Simulation summary

AM05 run on AgPtK5O2 (P4/mmm) finished: formation energy from the elements = -0.67 eV/atom
GAM run on Zr2Ta5 (I4/mmm) finished: V/N = 19.8 Å3/atom